DFT results

Calculations on Fe2 Ga1 Ni9 [No. 123] with r²SCAN yield a real part of the dielectric constant at a wavelength of 633 nm of -15 and an ε_2 at 633 nm of 31.

Calculations on phenakite-type Li₂SeO₄ with r²SCAN yield an energy separation ΔE to the next valence band of 0.00 eV.

With r²SCAN, we obtain for Co2 Ga1 [No. 139] a m(Co) of 1.74 Bohr magnetons and a m(Ga) of -0.04 Bohr magnetons.

Calculations on Ho3 Na4 Nd1 Te8 [No. 166] with r2SCAN+rVV10 yield a CBM effective mass of 0.48 m0.